At the r2SCAN+U level, Cs2 F6 Fe1 Li1 (P-3m1) shows a ΔE_f of -3.0 eV atom⁻¹.

At the DFT (r2SCAN) level, Ba1 Ga1 O6 Sr1 Ta1 (F-43m) shows a ΔE_f of -3.0 eV atom⁻¹.

At the DFT (r2SCAN) level, Y2Be2O5 (P-1) shows a ΔE_f of -3.4 eV atom⁻¹.

Experimentally, F4 Zr1 (β, monoclinic, C2/c) has a formation enthalpy of -456.8 kcal/mol (single crystal, 298.15 K). At the PBE0 level, F4 Zr1 (I4/mmm) shows a ΔE_f of -3.8 eV atom⁻¹.

At the DFT (r2SCAN) level, B5 Fe1 Ni3 (Cmcm) shows a ΔE_f of -0.2 eV atom⁻¹.

At the DFT (r2SCAN) level, Fe3Sb (Pm-3m) shows a ΔE_f of 0.1 eV atom⁻¹.

According to DFT (r2SCAN), Cr6 Ni1 Pt1 (Pm-3) (NM calculation) has a ΔE_f of 0.2 eV atom⁻¹.

According to DFT (r2SCAN), Be2 Fe5 P1 (I4/mcm) has a ΔE_f of -0.2 eV atom⁻¹.